First-principles data

crystal  space group  case  theory  remark  calculated energy band gap [eV]  experiment
BaIrPtGa2 (100) surface  P4/nmm  8.7-Å-thick slab  optB88-vdW  -  0.0  -
AuCu2SiS4 (100) surface  I-42m  5.4-Å-thick slab  DFT-HSE06  -  0.0  -
Ti2WRh  P4/mmm  -  MVS  -  0.0  -
HgHI  P1  sheet, 1 layer  HSEsol  -  2.4  -
RhPtCu4  P4/mmm  (101) surface, 10.5 Å film  AM05  -  0.0  -
MgHf4Zn5  P4/mmm  (110) surface, 6.9 Å film  DFT-PBEsol  -  0.0  -
Pd7Au3  C2/m  -  DFT-HSE06  -  0.0  -
Zn2SnGeAs4 (100) surface  I-4  8.6-Å-thick slab  DFT-PBEsol  -  0.2  -
In3GaPAs3 (11-20) surface  P3m1  8.4-Å-thick slab  DFT-HSE06  -  1.9  -
Co2Pt2Ni5  C2/m  -  HSE12  doubtful: the cell isn't fully relaxed  0.0  -
L12 FePd3  Pm-3m  -  TM  -  0.0  band gap = 0 eV (a metal, no gap)
CaH2F4 (010) surface  Fddd  12.6-Å-thick slab  DFT-HSE06  -  9.2  -